DFT results

Formula  Symmetry  Case  Functional  Substitution energy [eV]
BeCd2O3  Cmc21  Hg at the Cd position, 1 out of 16  HSE06  1.85